Computed values

Cu2RhTeO6 [No. 2] | r2SCAN | saturation magnetic polarisation Js 0.095 T
Rb2Cu3CrF12 [C2/m] | r2SCAN+U | saturation magnetic polarisation Js 0.044 T | Fermi-level spin polarization 58 %
CePaN2Se [No. 8] | r2SCAN | saturation magnetic polarisation Js 0.12 T